Computed values

Ca2V2O7 (space group P-1, triclinic) by DFT (r2SCAN) => magnetization M 0.0 μB per atom
Mn3PdNi4 (space group Cmmm) by MACE-MPA-0 (machine-learned potential) => B0 142 GPa
SiO2 (space group Pna21), -0.75% uniaxial strain along [001] by Tersoff (force field) => elastic strain energy 0.250 meV/atom, σ_uniaxial (tensile > 0) -0.682 GPa
ordered Mg0.5Zn0.5O (space group P-3m1, trigonal), -2.4% [11-20] uniaxial strain by DFT (r2SCAN) => average electron effective mass 0.35 m0